Calculated properties

| compound | system | functional | remark | thermodynamically stable charge state over the entire 4H-SiC band gap [e] |
|---|---|---|---|---|
| substitutional Al at the Si site near the interface between SiO2 and the polar faces of 4H-SiC | at a depth of 3.2 Å in 4H-SiC, measured from interface 1 between its Si face (0001) and SiO2 | TASK | one site in one model; shallow levels aren't counted | -1 |
| Si dangling bond (backed by three C) with added NH2 near the interface of Al2O3 on 4H-SiC(0001) | at a depth of 0.9 Å in 4H-SiC, measured from interface 1 between its Si face (0001) and Al2O3 | HSE06 hybrid DFT | one site in one model; shallow levels aren't counted; a lower structure may be missing; the passivant also bonds to other atoms; its depth differs with its charge | 0.00 |